DFT results

Compound & Space group & Case & Functional & e-ph resistivity at 300 K (I ∥ ab) [μΩ cm] & 300 K lattice-scattering resistivity along c [μΩ cm] & e-ph coupling constant & Electron mean free path (EMFP) at 300 K [nm] & lab value \\
\hline
Pd-Ga-Al compound Pd$_2$Ga$_2$Al & P$\bar{3}$m1, no. 164 & - & r2SCAN & 8.456 & 11.09 & 0.273 & 16.59 & - \\
LaCuGa6 & P4/mmm & - & r2SCAN & 15.45 & 30.79 & 0.341 & 12.48 & - \\
Ba2Sr2Ag & P4/mmm & on the lattice of Ba2Sr2Cu & PBEsol & 69.61 & 77.97 & 0.333 & 4.821 & - \\
Ti-Rh-Pt-In compound TiRhPtIn & I$\bar{4}$m2, no. 119 & - & r2SCAN & 37.08 & 13.12 & 0.106 & 19.19 & - \\
iridium & R$\bar{3}$m, no. 166 & - & r2SCAN & 8.834 & 11.11 & 0.547 & 5.484 & Ir (Fm-3m): resistivity 5.3 μΩ cm (298 K, near room temperature); Ir (fcc, Fm-3m): resistivity 4.7 μΩ cm (298 K); Ir (phase not stated): electron–phonon coupling constant 0.34 (by McMillan's formula, from Tc and Debye temperature, mu* = 0.13) \\
Zr2AlN & R3m & on the lattice of Zr2GaN & PBEsol & 19.29 & 41.15 & 0.329 & 7.309 & - \\
Ca-Ag-Ga compound CaAgGa$_3$ & I$\bar{4}$m2, no. 119 & at the lattice parameters of CaMgGa$_3$ & PBEsol & 16.23 & 17.75 & 0.433 & 8.856 & - \\
Nb-Rh compound Nb$_2$Rh & I4/mcm, no. 140 & - & r2SCAN & 58.95 & 61.94 & 0.590 & 3.017 & - \\
Ba-Y compound BaY & P6$_3$/mmc, no. 194 & - & PBEsol & 67.03 & 113.7 & 0.595 & 2.282 & - \\
lanthanum lithium zinc silicide La$_2$LiZnSi$_2$ & P$\bar{6}$m2, no. 187 & at the lattice parameters of La$_2$CuZnSi$_2$ & r2SCAN & 115.9 & 264.4 & 0.833 & 1.889 & - \\
Hf-Ag-Ni-Al compound HfAgNiAl & P6$_3$mc, no. 186 & at the lattice parameters of HfPdNiAl & r2SCAN & 28.64 & 78.09 & 0.415 & 5.081 & - \\
Ta-Rh-Ru compound TaRh$_2$Ru & P4/mmm, no. 123 & at the lattice parameters of TaRh$_2$Ni & r2SCAN & 10.09 & 8.662 & 0.382 & 9.294 & - \\